DFT results

With r²SCAN+U, we obtain for NiCr3O6 (No. 2) a maximum on-site magnetic moment of 2.38 μB and a ferromagnetic stabilization energy relative to the lowest competing magnetic order of -21 meV per magnetic atom.
With DFT (r2SCAN), we obtain for Ca2MnAl3 (P63/mmc) a maximum on-site magnetic moment of 3.79 μB, a μ0M of 0.00 T, a Fermi-level spin polarization magnitude of 0.00 % and a ferromagnetic stabilization energy relative to the lowest competing magnetic order of -72 meV per magnetic atom.